Simulation summary

compound  case  theory  remark  result
interfacial diffusion of P at the Mo(110)/TiN(111) coincidence interface with Ti-terminated TiN  14:13 lattice match, 0.8° rotation, strains of 0.2% and -2.7% in TiN  RPBE  the same calculation in r2SCAN missed its lab check; an idealized interface  energy of the substitutional P above the most stable state of P there 0.00 eV; energy of the pair of substitutional P and a vacancy on Mo sites above the most stable state of P there 2.13 eV; energy of the P interstitial or interstitialcy above the most stable state of P there 0.75 eV
P migration in bulk Ir  -  GGA-PBEsol  the same calculation in r2SCAN missed its lab check  energy of the substitutional P above the most stable state of P there 0.00 eV; energy of the pair of substitutional P and a vacancy on Ir sites above the most stable state of P there 1.00 eV
P diffusion along the Σ13 (31-40)[0001] symmetric tilt grain boundary in hcp Ru  -  r²SCAN  this method missed its lab check  energy of the substitutional P above the most stable state of P there 0.00 eV; energy of the pair of substitutional P and a vacancy on Ru sites above the most stable state of P there 1.08 eV; energy of the P interstitial or interstitialcy above the most stable state of P there 0.81 eV